Simulation summary

crystal, case, method, remark, result
"the aqueous cleavage of the Sn-O bond of Sn(OH)3-OGa(OH)2(H2O) (a cluster model of an oxide of In, Ga, Zn or Sn, such as IGZO or ITO) by F⁻", "3 further explicit waters, etchant at 1 mol/L, a path on which the metal first binds the new group", ωB97M-V/SMD//B3LYP-D4, "this method missed its lab check; the metal has fewer neighbors than in many solids, so may react far more easily than its film; the metal may hold too few waters; ωB97M-V's barriers on metals are below measured ones; forms with a further bridge, which can be much lower, were left out", maximum Gibbs energy rise from the reactants or any minimum to a later transition state at 25 °C 47.2 kJ mol⁻¹; lg(k/s⁻¹) per bond from Eyring theory at 25 °C and c(etchant) = 1 mol/L 4.5
gaseous ZrCpF3⁻, "doublet, anion of: (cyclopentadienyl)trifluorozirconium", ωB97X-D3(BJ), -, smallest zirconium–carbon internuclear separation (central atom to ligand) 2.476 Å; maximum centre-to-ligand Zr–C distance 2.622 Å; r(Zr-F) (center to ligand) 2.009 Å; minimum Cp–Zr–F angle 104 °; ∠(Cp–Zr–F)_max 147 °; narrowest F–Zr–F angle 89 °